Calculated properties

compound, space group, functional, remark, electron effective mass [m₀]
Cu2MoO4, Fd-3m, MGGAC, doubtful, 1.63